Computed values

r2SCAN+rVV10//rev-vdW-DF2 gives the reaction CF2O* → CFO* + F* on Cu(111) (remark: the same calculation in rev-vdW-DF2 missed its lab check) a reaction barrier measured from the adsorbed reactant of 0.21 eV and an apparent activation energy relative to the gas-phase reactant of -0.04 eV.
rev-vdW-DF2 gives NH₂NH* → NH₂N* + H* on Ru(101̄5) (remark: this method missed its lab check) a reaction barrier measured from the adsorbed reactant of 1.19 eV.
rev-vdW-DF2 gives the loss of one H atom from adsorbed HCN to the Si/Ti-terminated Ti₅Si₃(0001) surface, leaving CN* and H* (remark: this method missed its lab check; the program warned about an electronic state) a reaction barrier measured from the adsorbed reactant of 1.80 eV and an apparent activation energy relative to the gas-phase reactant of -2.40 eV.
rev-vdW-DF2 predicts that the reaction PH* → H* + P* on Al-terminated RuAl(100) (remark: this method missed its lab check) has a reaction barrier measured from the adsorbed reactant of 0.12 eV.
optB88-vdW//rev-vdW-DF2 predicts that scission of surface-bound SiH₃SiH into surface-bound SiH₃ and SiH on the Ni/Si termination of NiSi(111) (remark: the same calculation in rev-vdW-DF2 missed its lab check; the surface itself rearranges) has a reaction barrier measured from the adsorbed reactant of 0.38 eV.
optB88-vdW//rev-vdW-DF2 gives SiF₃* → SiF₂* + F* on Rh(111) (remark: the same calculation in rev-vdW-DF2 missed its lab check) a reaction barrier measured from the adsorbed reactant of 1.39 eV.
optB88-vdW//rev-vdW-DF2 gives the reaction RhH(PF3)4* → RhH(PF3)3* + PF3* on Al/Rh-terminated RhAl(110) (remark: the same calculation in rev-vdW-DF2 missed its lab check) a reaction barrier measured from the adsorbed reactant of 0.60 eV and an apparent activation energy relative to the gas-phase reactant of -0.18 eV.
r2SCAN+rVV10//rev-vdW-DF2 predicts that the reaction AlCl3* → AlCl2* + Cl* on Al-terminated θ-CuAl2(001) precovered with 21.9 Cu per nm² (1.46 nm² cell) (remark: the same calculation in rev-vdW-DF2 missed its lab check on clean surfaces' barriers; the surface itself rearranges; the layer rearranges into a lower form than its reference; an adsorbed state may be short-lived; the layer has a lower arrangement that the search missed; the barrier may be too high, as the path starts above the reactants' lowest state; the saddle has no imaginary mode on a rigid slab; counts from the reactant's rearranged layer; the top may be too high, as its layer is in a higher form than the reactant's; the layer is metastable; the saddle is mainly another motion than the bond's breaking) has a reaction barrier measured from the adsorbed reactant of 0.26 eV.
RPBE//rev-vdW-DF2 gives CH₃CO* → CH₂CO* + H* on W(110) a reaction barrier measured from the adsorbed reactant of 0.50 eV.
r2SCAN+rVV10//rev-vdW-DF2 predicts that cyclo[CH(SiCl₃)CHCHCHCH]* → cyclo[CH(SiCl₂)CHCHCHCH]* + Cl* on δ-Ni₂Si(100) with Ni termination, lattice axes ordered b < a < c (remark: the same calculation in rev-vdW-DF2 missed its lab check; the barrier may be too low, as DFT didn't follow the whole path) has a reaction barrier measured from the adsorbed reactant of 1.44 eV and an apparent activation energy relative to the gas-phase reactant of -1.02 eV.
RPBE//rev-vdW-DF2 gives SiCl₂F₂(a) → SiClF₂(a) + Cl(a) on the Si-terminated (111) face of NiSi₂ (remark: the reactant is unbound in this method, so this means little) a reaction barrier measured from the adsorbed reactant of 0.98 eV.
rev-vdW-DF2 predicts that the reaction CH3CO* → CH3C* + O* on Mo(110) (remark: this method missed its lab check) has a reaction barrier measured from the adsorbed reactant of 0.23 eV.
optB88-vdW//rev-vdW-DF2 gives breakdown of CH₃N(CH)CH already adsorbed on nickel (111) into CH₃NCH* and CH* (remark: the same calculation in rev-vdW-DF2 missed its lab check) a reaction barrier measured from the adsorbed reactant of 0.60 eV.
r2SCAN+rVV10//rev-vdW-DF2 gives the reaction Ta(NH)* → TaN* + H* on N-terminated ε-TaN(10-11) (remark: the same calculation in rev-vdW-DF2 missed its lab check) a reaction barrier measured from the adsorbed reactant of 0.96 eV.
RPBE//rev-vdW-DF2 gives the reaction O2* → 2 O* on Ir(211) (remark: it probably has a faster way to split) a reaction barrier measured from the adsorbed reactant of 0.00 eV and an apparent activation energy relative to the gas-phase reactant of -1.97 eV.
RPBE//rev-vdW-DF2 gives the CH₃C_ad → CH₃_ad + Cad step on the Al-terminated γ-TiAl(110) slab a reaction barrier measured from the adsorbed reactant of 1.33 eV.